Q: What does GGA-PBEsol give for Ba2 O5 Si1 Sr1 (I4/mcm)?
A: The atomic volume is 16 Å3/atom.

Q: What does BLYP give for La2 Pt1 Ru3 (R-3m)?
A: The mean density of states in a window of roughly ±0.2 eV centred on EF is 0.713 states/eV per atom.

Task: estimate the HSE result for Zn2SSe (P-4m2) (at 4.5 GPa).
Answer: calculated minimum direct energy gap 2.946 eV

Task: estimate the DFT-LDA result for Cu1 Mn2 Ni3 (P4/mmm) (lattice parameters set to Mn2Pd3Cu values).
Answer: magnetic moment per atom 0.0 Bohr magnetons per atom

Q: What does r²SCAN give for Hf1 O3 Sn1 (R3m) (ε_biax = -3% in the (0001) plane)?
A: The (0001) out-of-plane strain is 3.079 %.

Task: estimate the PET-OMat-S (machine-learned potential) result for Ag2 Cd1 Ge1 S4 (I-42m) (+2% axial strain in the [100] direction).
Answer: lowest optical-branch frequency at the BZ center (negative for an imaginary mode) 36.27 1/cm

Q: What does r²SCAN give for Ag1 K1 S2 Zn1 (P2/c)?
A: The mean distance d_avg of the 4 nearest atoms from the Zn site is 2.374 Å.

Q: What does HSE give for As1 Sc2 Sn1 (R-3m)?
A: The mean density of states in a window of roughly ±0.2 eV centred on EF is 0.286 states/eV per atom and the mean Fermi speed is 6.405 10⁵ m/s.

Q: What does PBEsol+DMFT give for C1 S1 Ti2 (R3m)?
A: The maximum PM-phase persistent d-shell moment is 0.050 μ_B, the largest instantaneous d-shell magnetic moment is 1.550 μ_B and the ratio of the quasiparticle effective mass to the band mass is 1.113.

Task: estimate the GGA-PBEsol result for Cd1 H5 Rb3 (I4/mcm).
Answer: static k value 9

Q: What does rVV10 give for germanium monoxide (Pmn2_1)?
A: The atomic volume is 17 Å3/atom.

Task: estimate the r²SCAN result for VAl2W3 (P4/mmm) (remark: without LO-TO splitting).
Answer: ω_max(Γ) 351 1/cm